InGa$_{3}$As$_{3}$Bi [R3m] by r2SCAN meta-GGA -> volumetric mass density 5.976 g/cm3, mean nearest-neighbour (NN) spacing 2.537 Å, length of lattice vector a 4.167 Å, unit cell dimension c 42.00 Å, average distance from the Bi site to its 4 nearest neighbors 2.787 Å
Hf$_{4}$Mg$_{2}$CN [P-3m1] by PET-OMAD-S (machine-learned potential) -> bulk modulus K 97 GPa